DFT results

Pd8Ge3Si (Pmm2) was studied in WC, where its mean density of states in a window of roughly ±0.4 eV centred on E_F equals 0.462 states/eV per atom. Within SevenNet-l3i5 (machine-learned potential), WMoC (I-4m2) (+0.8% uniaxial strain along [110]) is found to have a volume of 13 Å3/atom. Within PBE+D3, 1T-tin diselenide (P-3m1) (uniaxial strain ε = +2% along [1-100]) is found to have an energy relative to the unstrained structure of 2.737 meV atom⁻¹ and an axial stress under uniaxial loading (tensile positive) of 1.685 GPa. LiCuSi2 (Cmcm) was studied in DFT-LDA, where its heat of formation equals -0.1 eV atom⁻¹. Within PBEsol+D3(BJ), RbAuC2N2 (R-3) (ε_biax = +1.6% in the (0001) plane) is found to have a calculated lowest direct bandgap of 3.401 eV. Within DFT (PBEsol), Al3BN4 (P-43m) (+2.4% biaxial strain in the (001) plane) is found to have a volumetric mass density of 3.249 g/cm^3, an average nearest-neighbor distance of 1.750 Å, a shortest B nearest-neighbour distance of 1.664 Å, a longest B bond length in the first coordination shell of 1.664 Å and an out-of-plane strain ε_⊥ for the (001) orientation of -2.491 %. AlBP2 (C2/m) was studied in r2SCAN+rVV10, where its mean density of states in a window of roughly ±0.2 eV centred on E_F equals 0.233 states/eV per atom. AlIn3PAs3 (Pm) (under 1.5 GPa) was studied in HSE06+D3(BJ), where its calculated electronic band gap equals 1.1 eV. Within PW91, TaMoS3Se (P3m1) (+3% biaxial strain in the (0001) plane) is found to have a mean density of states in a window of roughly ±0.2 eV centred on E_F of 0.433 states/eV per atom. In3BN4 (Cmc21) was studied in DFT (PBE), where its arithmetic mean of the Voigt and Reuss shear moduli equals 64.83 GPa, its Young's modulus (Voigt–Reuss–Hill average) equals 169.2 GPa, its ν_H equals 0.305, its v_L (polycrystal) equals 5.865 km/s and its v_t (polycrystal) equals 3.107 km/s. wurtzite boron arsenide (P63mc) (ε_biax = -2.4% in the (0001) plane) was studied in DFT (PBE), where its calculated lowest direct bandgap equals 2.573 eV. Measurements on unstrained BAs (F-43m) find a smallest direct gap of 4.12 eV (298 K, ellipsometry). NiCu2Al3 (P4/mmm) was studied in DFT (PBEsol), where its volumetric mass density equals 5.918 g/cm^3, its average nearest-neighbor distance equals 2.513 Å, its lattice parameter a equals 2.905 Å, its lattice parameter c equals 8.866 Å and its mean distance d_avg of the 14 nearest atoms from the Ni site equals 2.664 Å. Within PET-OMat-S (machine-learned potential), Sr4Pb3 (I-43d) is found to have a bulk modulus K of 25 GPa. Within DFT (PBE), Al2PAs (R-3m) (+2% biaxial strain in (0001), no Poisson relaxation) is found to have a mean density of states in a window of roughly ±0.2 eV centred on E_F of 0.373 states/eV per atom, an average Fermi velocity of 6.716 10⁵ m/s, an energy relative to the unstrained structure of 8.725 meV atom⁻¹ and a mean in-plane stress (negative in compression) of 3.778 GPa. Within DFT (PBEsol), tetragonal germania is found to have an average electron effective mass of 0.23 m0. Within SevenNet-l3i5 (machine-learned potential), a nanosheet of molybdenum disulphide (MoS2) (uniaxial strain of +0.5% in the sheet plane, transverse to the shortest primitive vector) is found to have an energy relative to the unstrained structure of 0.207 meV atom⁻¹ and a 2D uniaxial stress σ (positive in tension) of 0.459 N/m. A sheet of TaWS4 (+3% biaxial strain in its plane) was studied in DFT (PBEsol), where its vacuum work function equals 6.0 eV. Ca6AgIn (P-6m2) was studied in DFT (r2SCAN), where its mean density of states in a window of roughly ±0.2 eV centred on E_F equals 1.180 states/eV per atom. zinc-blende GaAs (F-43m) was studied in DFT-LDA, where its bulk modulus K equals 73 GPa. Measurements on it find a bulk modulus of 74.8 GPa (single crystal, 300 K, from single-crystal elastic constants). Within DFT (PBE), Cu3AsP2Cl2 (Fmm2) (under 1.5 GPa) is found to have a volume of 20 Å3/atom. RbBr (Pm-3m) (+6.75% shear strain between [001] and [110]) was studied in DFT-LDA, where its ε(0) equals 7. Measurements on unstrained RbBr (NaCl type, Fm-3m) find a static permittivity of 4.86. Within DFT (PBE), MnFePdNi5 (P4/mmm) is found to have a volume of 12 Å3/atom. Within PBEsol+D3, MgHg3SeTe3 (P4/mmm) (remark: doubtful) is found to have a mean density of states in a window of roughly ±0.2 eV centred on E_F of 0.449 states/eV per atom. Within PBE+D3(BJ), MoPBr (P-6m2) (under 3 GPa) is found to have a (V − V_0)/V_0 of -3.716 %.